First-principles data

ruthenium [P6₃/mmc], interstitial-substitutional H-S pair (S on the Ru site), 96-site supercell, pair distance 3.71 Å, no shared host neighbors, H coordinated to 6 Ru by r2SCAN meta-GGA -> displacement of S from the ideal lattice site 0.48 angstrom